{"compound": "La2Co2NiPtAs4", "space_group": "C222", "method": "MACE-MPA-0 (machine-learned potential)", "remark": "doubtful: the cell and its end members may not have kept one structure", "energy relative to the composition-weighted average of LaCoNiAs2 and LaCoPtAs2 in their I-4m2 forms [meV per atom]": -9.466}